With r²SCAN, we obtain for Al2MnV (F-43m, #216) a ΔH_f of -0.21 eV per atom.

With HSE06, we obtain for As4Ir4SeTe3 (R3, #146) a ΔH_f of -0.67 eV per atom.

Calculations on As4CdGeIn2 (I-42m, #121) with PBEsol yield a ΔH_f of -0.13 eV per atom.

Calculations on an ultrathin sheet of Ge4SSe3 (P21/m, #11) (layer count 1) with LDA (remark: doubtful: it includes the strain energy of another functional's geometry) yield a ΔH_f of -0.10 eV per atom.

With LDA, we obtain for FeIn2Se4 (iron indium selenide) (I-42m, #121) (remark: doubtful: it includes the strain energy of another functional's geometry) a ΔH_f of -0.29 eV per atom.

Calculations on NbSe2Sn2Te4 (C2/m, #12) with r²SCAN (remark: doubtful: it includes the strain energy of another functional's geometry) yield a ΔH_f of -0.34 eV per atom.

With r²SCAN, we obtain for ScPt2Si (Cmcm) a ΔH_f of -1.22 eV per atom.

Calculations on Cu4LaO8Sc2Y (C2/m, #12) with r²SCAN yield a ΔH_f of -2.52 eV per atom.

With PBEsol, we obtain for Au2LaMgZn2 (P-3m1, #164) a ΔH_f of -0.56 eV per atom.

Calculations on Ni3Ru5 (P3m1, #156) with PBEsol yield a ΔH_f of 0.09 eV per atom.

Calculations on NbSn2S6 (C2/m) with PET-OMAD-S (machine-learned potential) (remark: doubtful: it includes the strain energy of another functional's geometry) yield a ΔH_f of -0.59 eV per atom.

With PBEsol, we obtain for Na4O4Pt (I4/m, #87) a ΔH_f of -1.18 eV per atom.

With HSE06, we obtain for RhPd (P-3m1) (remark: doubtful: it includes the strain energy of another functional's geometry) a ΔH_f of 0.10 eV per atom.

Calculations on Ba2CrF6 (Cmce) with HSE06 yield a ΔH_f of -3.63 eV per atom.

Calculations on AlCu2Se2Te (Cmc21, #36) with r2SCAN+D3(BJ) yield a ΔH_f of -0.42 eV per atom.

Calculations on CSeSnZn (I212121, #24) with LDA (remark: doubtful: it includes the strain energy of another functional's geometry) yield a ΔH_f of 0.30 eV per atom.

Calculations on Ru4Ti5W (P4/mmm, #123) with r2SCAN+SOC (remark: doubtful: it includes the strain energy of another functional's geometry) yield a ΔH_f of -0.66 eV per atom.

Calculations on As5Ga6Sb (P31m, #157) with LDA (remark: doubtful: it includes the strain energy of another functional's geometry) yield a ΔH_f of -0.26 eV per atom.

Calculations on Zr2Se3Te (Cm) with r²SCAN (remark: doubtful: it includes the strain energy of another functional's geometry) yield a ΔH_f of -1.44 eV per atom.

Calculations on B4OsPu (Cmmm, #65) with r²SCAN (remark: not the ground state) yield a ΔH_f of -0.59 eV per atom.

With r²SCAN, we obtain for BeSeTe2Zn2 (P3m1, #156) a ΔH_f of -0.61 eV per atom.

With HSE06, we obtain for AgCu9 (P4/mmm) (remark: doubtful: it includes the strain energy of another functional's geometry) a ΔH_f of 0.04 eV per atom.

With r2SCAN+SOC, we obtain for MoNb3Ru (Cmcm, #63) (remark: doubtful: it includes the strain energy of another functional's geometry) a ΔH_f of -0.26 eV per atom.

Calculations on Ge3O16SiSr8 (P1, #1) with MS0 (remark: doubtful: it includes the strain energy of another functional's geometry) yield a ΔH_f of -2.84 eV per atom.

Calculations on AlNi2Ti2 (P4/mbm, #127) with SevenNet-l3i5 (machine-learned potential) yield a ΔH_f of -0.60 eV per atom.

Calculations on TaNiTe2 (Pmna) with r2SCAN+D3(BJ) yield a ΔH_f of -0.41 eV per atom.

Calculations on orthorhombic LaInO3 (Pnma) with SCAN (remark: doubtful: it includes the strain energy of another functional's geometry) yield a ΔH_f of -2.87 eV per atom.

With HSE06, we obtain for Al3CuTi4 (R3m, #160) (remark: doubtful: it includes the strain energy of another functional's geometry) a ΔH_f of -0.13 eV per atom.

With PBEsol, we obtain for Co4KRbSe4 (Cmmm, #65) a ΔH_f of -0.49 eV per atom.

Calculations on NbO8Ta2Ti (Pmm2, #25) with optB88-vdW (remark: doubtful: it relaxed to a cell whose proportions differ from the given one's by over 8%) yield a ΔH_f of -2.86 eV per atom.

Calculations on Br5CsRb4 (Immm, #71) with HSE06 yield a ΔH_f of -1.94 eV per atom.

Calculations on Cu2CdSiSSe3 (Cm) with PBEsol yield a ΔH_f of -0.41 eV per atom.